Simulation summary

Task: estimate the r²SCAN result for the defect pair of copper and off-center chlorine, each replacing one ruthenium atom, in Ru (space group P6₃/mmc, no. 194) (96-site cell, d_pair = 3.50 Å, site-to-site distance 3.79 Å, 2 host neighbors in common, CN(Cl–Ru) = 3) (remark: this method missed its lab check on indium's pairs in Cu and Ag; may include binding to the vacancy beside Cl).
Answer: E_bind (> 0 attractive, < 0 repulsive) 0.021 eV

Q: What does PBEsol on rescaled r2SCAN geometries give for the Mn-C pair (Mn on Mo's site and interstitial C) in Mo (space group Im-3m) (108-site supercell, 1.85 Å apart, sharing 4 host neighbours, C beside 5 Mo) (remark: not checked against measurements; the functionals find different magnetic states; the interaction reaches far, so further shells and periodic images may matter)?
A: The E_bind (> 0 attractive, < 0 repulsive) is 1.028 eV.

Q: What does RPBE on rescaled r2SCAN geometries give for the defect pair of silicon and off-center oxygen, each replacing one iridium atom, in Ir (space group Fm3̄m, no. 225) (4.26 Å pair in a 108-site cell, parent sites 4.72 Å apart, 1 host atom common to both first shells, O–Ir coordination number 3) (remark: the same calculation in r2SCAN missed its lab check on indium's pairs in Cu and Ag; may include binding to the vacancy beside O; the interaction reaches far, so further shells and periodic images may matter)?
A: The E_bind (> 0 attractive, < 0 repulsive) is 0.103 eV.

Task: estimate the RPBE on rescaled r2SCAN geometries result for the Co-O pair (Co on Al's site and interstitial O) in Al (space group Fm-3m) (108-site supercell, 3.37 Å apart, sharing 2 host neighbours, O beside 4 Al) (remark: not checked against measurements; too high if the lone guest has a lower state with a moment; may not be converged with the k-mesh).
Answer: E_bind (> 0 attractive, < 0 repulsive) 0.010 eV